Calculated properties

AlCoB (P4/nmm) / DFT (PBEsol) (remark: without LO-TO splitting) / ω_max(Γ): 586 cm-1